rev-vdW-DF2//r²SCAN+rVV10 predicts that the removal of one surface atom as Zr(g) on clean ZrN(100) surface after uptake of 19.1 S atoms/nm² (0.84 nm² slab cell) (remark: not checked against measurements; a rebuilt layer, which a real surface needn't reach; an upper bound; its electronic state is in doubt; the slab may be too thin) has a lowest removal energy found among the sites, with any ligands supplied by the surface of 11.52 eV.